Simulation summary

chalcopyrite CuAlSe$_{2}$ (space group No. 122), Ru-for-Al substitution, 1 of 10 replaced / PBEsol+DMFT / largest screened d-shell local moment in the paramagnetic phase: 0.905 μ_B / largest equal-time local magnetic moment of any d shell: 1.618 μ_B
beta-MgMoO$_{4}$, Si-for-Mg substitution (site 2 of 2), 1 of 4 replaced / PBEsol+DMFT / largest screened d-shell local moment in the paramagnetic phase: 0.786 μ_B / largest equal-time local magnetic moment of any d shell: 1.642 μ_B
(100) tetragonal BaFeSi$_{3}$ surface (space group No. 107), film thickness 6.4 Å / PBEsol+DMFT / largest screened d-shell local moment in the paramagnetic phase: 1.622 μ_B / largest equal-time local magnetic moment of any d shell: 2.193 μ_B / ratio of the quasiparticle effective mass to the band mass: 2.394
monoclinic HfTi$_{2}$VSe$_{8}$ (space group No. 10) / PBEsol+DMFT / largest screened d-shell local moment in the paramagnetic phase: 1.248 μ_B / largest equal-time local magnetic moment of any d shell: 2.059 μ_B / ratio of the quasiparticle effective mass to the band mass: 1.930
Mn6FeCo5 (space group Immm), (001) surface, 11.9 Å film / PBEsol+DMFT / largest screened d-shell local moment in the paramagnetic phase: 3.590 μ_B / largest equal-time local magnetic moment of any d shell: 3.739 μ_B
MnCo2Sn (space group Fm-3m), Ga substituting for Sn, 12.5% Ga / PBEsol+DMFT / largest screened d-shell local moment in the paramagnetic phase: 3.551 μ_B / largest equal-time local magnetic moment of any d shell: 3.700 μ_B
Co2AlSi (space group Fm-3m), As substituting for Si, 1 in 8 / PBEsol+DMFT / largest screened d-shell local moment in the paramagnetic phase: 0.312 μ_B / largest equal-time local magnetic moment of any d shell: 1.327 μ_B
tetragonal CrPt$_{5}$As (space group No. 123), Au-for-Pt substitution (12-fold site), 1 of 20 replaced / PBEsol+DMFT / largest screened d-shell local moment in the paramagnetic phase: 3.759 μ_B / largest equal-time local magnetic moment of any d shell: 3.947 μ_B
tetragonal La$_{2}$MnAuN (space group No. 123) / PBEsol+DMFT / largest screened d-shell local moment in the paramagnetic phase: 3.571 μ_B / largest equal-time local magnetic moment of any d shell: 3.736 μ_B
CsCl-type CoGa, Ge-for-Co substitution, 1 of 16 replaced / PBEsol+DMFT / largest screened d-shell local moment in the paramagnetic phase: 0.315 μ_B / largest equal-time local magnetic moment of any d shell: 1.401 μ_B
tetragonal Ba$_{3}$Cu$_{2}$Fe$_{2}$O$_{5}$Se$_{2}$ (space group No. 139) / PBEsol+DMFT (remark: not the ground state) / largest screened d-shell local moment in the paramagnetic phase: 4.645 μ_B / largest equal-time local magnetic moment of any d shell: 4.679 μ_B
triclinic CaGe$_{2}$O$_{5}$, Nb-for-Ca substitution, 25% Nb-doped / PBEsol+DMFT / largest screened d-shell local moment in the paramagnetic phase: 1.882 μ_B / largest equal-time local magnetic moment of any d shell: 2.090 μ_B